Computed values

h-BN (P63/mmc), O on N's site next to interstitial H, at the measured lattice, charge +1, spin 1/2, about Cs symmetry, nucleus: B with 3 N at 1.44 to 1.46 Å, 2.35 Å from the atom with the most spin, mean of 2 alike
functional: DD-PBE0 on HSE06 geometries
isotropic ¹¹B hyperfine coupling a: -3.69 MHz
axial ¹¹B hyperfine coupling b (A∥ = a + 2b): 1.19 MHz
quadrupole coupling eQVzz/h of ¹¹B: 3.73 MHz
net spin on the atom (in its Voronoi cell): 0.004 electrons